Simulation summary

Compound, Space group, System, Functional, Remark, Result
SiWO5, Pmma, -, PBEsol, -, DOS near EF (about ±0.4 eV) 0.307 states/eV per atom
WS3, P6/mmm, at 8 GPa, PBEsol, -, DOS near EF (about ±0.4 eV) 0.534 states/eV per atom
Ge5C7, Cm, "(010) in-plane biaxial strain of -2.25%, no out-of-plane cell relaxation", PBEsol, -, "DOS near EF (about ±0.4 eV) 0.158 states/eV per atom; E_strain 7.732 meV per atom; average in-plane normal stress (+ tensile, − compressive) -4.822 GPa"
Fe5CuSe6, R-3, +1.5% biaxial strain in the (0001) plane, r2SCAN, -, DOS near EF (about ±0.4 eV) 0.824 states/eV per atom; DOS spin polarization near EF -29.18 %; largest single-site spin moment (m_max) 3.093 μ_B
Mg5AgAuZn5, Pm, "biaxial ε∥ = -1%, (010) plane", PBEsol, "doubtful: the average over energy may be far from the value at the Fermi level itself, and can even change the other way", DOS near EF (about ±0.4 eV) 0.334 states/eV per atom
HfMoSe4, P-3m1, -, PBE+D3(BJ), -, DOS near EF (about ±0.4 eV) 0.192 states/eV per atom
ZrTa2C3, P-3m1, "biaxial ε∥ = +1.2%, (0001) plane", AM05, -, DOS near EF (about ±0.4 eV) 0.285 states/eV per atom
Ruddlesden–Popper Sr2FeO3F, -, "biaxial ε∥ = -0.5%, (001) plane", r2SCAN, doubtful, DOS near EF (about ±0.4 eV) 0.127 states/eV per atom; DOS spin polarization near EF -47.92 %
Cd5ZnO6, Amm2, -, PBEsol, -, DOS near EF (about ±0.4 eV) 0.036 states/eV per atom
CoAl2, P-3m1, ferromagnetic configuration, PBEsol, -, DOS near EF (about ±0.4 eV) 0.625 states/eV per atom; DOS spin polarization near EF -8.41 %; largest single-site spin moment (m_max) 0.395 μ_B
Mo12Pt2AgAl, P2/m, -2% biaxial strain in the (010) plane, LDA, -, DOS near EF (about ±0.4 eV) 0.805 states/eV per atom
Nb2Se5, Pmmn, -, rev-vdW-DF2, -, DOS near EF (about ±0.4 eV) 0.336 states/eV per atom